Calculated properties

When the 197Au Mössbauer spectrum of Sc4AuC2P [P-6m2] is calculated with DFT (r2SCAN), the gold quadrupole splitting Δ is 2.88 mm/s, the gold electric field gradient (V_zz) is 27.2 ×10²¹ V/m² and the Au quadrupolar asymmetry parameter η_Q is 0.00. We ran r2SCAN+rVV10 on TiAl(101) on HfC(110) (rock salt structure) and found that its work of separation (WoS) is 4.85 J m-2.